Computed values

formula & space group & case & method & volume per atom [A^3/atom] \\
\hline
orthorhombic Mg$_5$S$_3$SeTe & Imm2, No. 44 & under an applied pressure of 1 GPa & PET-OMAD-S (machine-learned potential) & 24.7 \\